At the DFT (PBEsol) level, the (010) surface plane of Cs2Bi2V2WO12 (space group C2/c) (remark: may be polar) shows a specific surface energy of 0.48 J/m2.
At the r2SCAN+rVV10 level, the (100) surface plane of magnesium carbodiimide (space group I-42d) shows a specific surface energy of 0.32 J/m2.